Simulation summary

With r2SCAN+rVV10, we obtain for the (01-12) surface of Cu3ZnTe4 [P3m1] a γ_surf of 0.4 J/m2.

Calculations on a LaFe3O6(011) slab [C2, no. 5] with r2SCAN (remark: perhaps lowered by a distortion) yield a γ_surf of 0.8 J/m2.

With r2SCAN+rVV10, we obtain for a BeBr2(010) slab [Pbcm, no. 57] a γ_surf of 0.2 J/m2.

Calculations on the (02-21) surface of In(OH)3 [R-3] with r2SCAN+rVV10 yield a γ_surf of 1.0 J/m2.

Calculations on a Fr2Nd2MgCdPo6(001) slab [Amm2, no. 38] with r2SCAN+rVV10 yield a γ_surf of 0.4 J/m2.

Calculations on a (101) slab of mattagamite (CoTe2) with r2SCAN yield a γ_surf of 0.4 J/m2.

With r2SCAN, we obtain for a Mn4Pd3Pt(101) slab [I4/mmm, no. 139] a γ_surf of 1.6 J/m2.

Calculations on a NaCaNi2Ti8N12(100) slab [Pmma, no. 51] with r2SCAN yield a γ_surf of 1.4 J/m2.

With r2SCAN, we obtain for a Ba3Sn4Ge2(131) slab [C2/m, no. 12] a γ_surf of 0.5 J/m2.

With r2SCAN+rVV10, we obtain for a BaHfSe3(101) slab [Pnma, no. 62] a γ_surf of 0.6 J/m2.

Calculations on a Ti2V(0001) slab [P-3m1, no. 164] with r2SCAN+D4 yield a γ_surf of 2.2 J/m2.

Calculations on a Bi3ZrIr4O14(20-25) slab [R-3m, no. 166] with r2SCAN yield a γ_surf of 1.4 J/m2.

With r2SCAN, we obtain for a Be4P2S(101) slab [I-4m2, no. 119] a γ_surf of 0.7 J/m2.

With r2SCAN+rVV10, we obtain for the (212) surface of CoZn2Sn [P42/mnm] (no spin) a γ_surf of 1.3 J/m2.

Calculations on a fluorite-type HgF2(331) slab with r2SCAN yield a γ_surf of 0.5 J/m2.

Calculations on the (112) surface of U4Co3Ni [P-4m2] with r2SCAN yield a γ_surf of 2.0 J/m2.